First-principles data

r2SCAN+rVV10 run on Al2 Mn1 Te4 (space group I-4, No. 82) finished: sizes of spin moments (with spin-orbit coupling, Mn) = 4.38 μB
r2SCAN run on MnNi15Sb4 (space group P4/mmm) finished: sizes of spin moments (with spin-orbit coupling, Mn) = 3.65 μB, net spin moment (with spin-orbit coupling) = 6.82 μB per formula unit